First-principles data

| Crystal | Symmetry | Case | Theory | Remark | Result |
|---|---|---|---|---|---|
| Tl2HgSiSe4 | I-42m | - | HSE06 | - | computed direct band gap 1.32 eV |
| BaAl4SnTe8 | C2, No. 5 | - | r²SCAN | - | average volume per atom 34.8 Å³ per atom |
| TiMo6S8 | P1, No. 1 | - | an independent-particle absorption spectrum (r2SCAN, shifted to HSE06's gap) | - | independent-particle birefringence Δn in the long-wavelength limit 0.382; variation of the optical absorption onset with polarisation 0.03 eV; static refractive index in the independent-particle approximation 4.61; electronic contribution to the relative permittivity at the independent-particle level 21.21; theoretical maximum solar cell efficiency for a film 100 nm thick 23.3 %; computed offset of the absorption edge above Eg 0.10 eV |
| LiCuSc2O2Se2 | P-4m2, No. 115 | temperature: 600, bands: hse06, doping: 21 | Boltzmann transport at a constant relaxation time (r2SCAN's bands fitted to HSE06's, without spin-orbit coupling) | - | Seebeck coefficient at 600 K and an electron concentration of 10²¹ cm⁻³ in the constant relaxation time approximation -142 uV/K; inertial (conductivity) effective mass at 10²¹ electrons/cm³ and 600 K 1.42 m_0; Fermi surface complexity factor at an electron concentration of 10²¹ cm⁻³ and 600 K 2.8; peak thermoelectric power factor (PF) for electrons at 600 K with a constant relaxation time of 10 fs 40.2 μW/(cm K²); n-type PF_max (best axis, 600 K, τ = 10 fs) 50.0 μW/(cm K²); thermoelectric power factor (PF) anisotropy ratio, best/worst axis, with electron doping optimized for the best axis (T = 600 K) 1.5 |
| AuS3O9F3 | P21/c, No. 14 | - | HSE06+D3 | - | computed band gap Eg 3.37 eV |
| PrNi5P2 | Immm, No. 71 | - | r²SCAN | - | r2SCAN plasma frequency 2.96 eV; r2SCAN square-wire resistivity ρ (w = 8 nm, T = 300 K) 62.1 uOhm cm; phonon contribution to the resistivity at 77 K (Ziman formula, r2SCAN meta-GGA) 8.90 uOhm cm; electron transport lifetime τtr at room temperature (Drude model, r2SCAN) 10.2 fs; phonon-limited (1/ρ)(dρ/dT) at room temperature 0.366 % per K; resistivity ratio of the least conductive to the most conductive direction at the r2SCAN level 1.43 |
| Cu2Hg3Ga2S2Cl6 | P-1 | (10-1) surface | r²SCAN | - | ionisation energy 5.47 eV |
| RbTlVO3 | P21/m, No. 11 | - | r2SCAN+U | the magnetic order is undecided | magnetization M 0.17 μ_B/atom |
| chalcopyrite CuBSe2 | - | wavelength: 355, thickness: 2000, diameter: 80, bias: 5, gap: HSE06, bands: semilocal | a photodiode's simulation (drift-diffusion, with HSE06's gap and AMSET on r2SCAN's bands) | - | photodetector bandwidth 10.20 GHz; quantum efficiency under 355 nm illumination 100 %; bandwidth-efficiency product (BEP) 10.20 GHz; saturation photocurrent density 773.8 A/cm² |
| Gd2Te2O7 | Fd-3m, No. 227 | - | r²SCAN | - | G 72 GPa; elastic modulus 186 GPa |
| Ca2C | Fm-3m, No. 225 | - | HSE06 | - | computed band gap Eg 0.83 eV |
| Cs2Hf3Ge3WO16 | Cm, No. 8 | (20-1) face | r²SCAN | - | surface formation energy 0.80 J m-2 |
| La4NdO3 | P63/mmc, No. 194 | - | r²SCAN | 4f moments left out | maximum atomic magnetic moment μ_max 0.38 Bohr magnetons; saturation magnetization 0.05 T; absolute spin polarisation at the Fermi level 5 %; min(E_non-FM) − EFM 21 meV per magnetic atom |
| Sc2RuN | I4mm | - | r²SCAN | - | compression modulus 167 GPa |
| SrBe3O4 | P-62c, No. 190 | - | r²SCAN | - | clamped-ion permittivity ε∞ computed with the r2SCAN functional 2.98 |
| WOF2 | I4/m, No. 87 | - | r2SCAN+U | - | average volume per atom 15.2 Å³ per atom |
| nickel(II) chromate | Cmcm, No. 63 | - | r2SCAN+U | - | density 4.19 g/cc; formation energy with respect to competing phases -105 meV/atom |
| TlBaAg2Cu2Se4 | Cmm2, No. 35 | (010) face | r²SCAN | - | workfunction 2.97 eV |
| Mn2TiO6 | P1 | - | r2SCAN+U | the magnetic order is undecided | magnetization M 0.44 μ_B/atom |
| PtSn3Se4S4 | R-3m, No. 166 | - | r2SCAN+rVV10 | - | magnetization M 0.00 μ_B/atom |
| Cs2LiNi3RhTe6 | R-3m | - | r2SCAN+rVV10 | - | formation enthalpy -0.57 eV per atom |
| CsK8Br | P3m1, No. 156 | (01-13) face | r2SCAN+rVV10 | - | surface formation energy 0.14 J m-2 |
| V3WRe | I4mm, No. 107 | - | r²SCAN | - | magnetization M 0.00 μ_B/atom |
| bismuth sesquioxide | Cmc21, No. 36 | - | HSE06 | - | magnetization M 0.00 μ_B/atom |